compound  case  theory  remark  result
singly coordinated O bonded to one Si near the a-SiO₂/monolayer MoS₂ interface  0.5 Å into the amorphous SiO2 from interface 1  r2SCAN+rVV10  one site in one model; a metastable level in HSE06; includes a wider rearrangement of the stack; the same calculation in HSE06 missed its lab check  defect level (+1/0) above the valence band edge of monolayer MoS₂ 0.80 eV; defect level (0/-1) above the valence band edge of monolayer MoS₂ 0.65 eV
O vacancy near the interface of an amorphous Al₂O₃ layer on a MoS₂ monolayer  1.5 Å into the amorphous Al2O3 from interface 1, at a site bonded to 3 Al  r2SCAN+rVV10  one site in one model; one charge is only metastable; a charge may be bound only by the small cell; the same calculation in HSE06 missed its lab check  defect level (+1/0) above the valence band edge of monolayer MoS₂ 1.94 eV
an O vacancy with 2 N in place of 2 O beside it near the interface of amorphous HfO2 on monolayer MoS2  1.1 Å into the amorphous HfO2 from interface 1  HISS  one site in one model; involves a charge at which two N have bonded as N2 or its anion; the defect moves or rebonds away from this site; includes a wider rearrangement of the stack; the same calculation in HSE06 missed its lab check  defect level (+6/+4) above the valence band edge of monolayer MoS₂ 1.56 eV; defect level (+4/+3) above the valence band edge of monolayer MoS₂ 2.01 eV; defect level (+3/0) above the valence band edge of monolayer MoS₂ 2.08 eV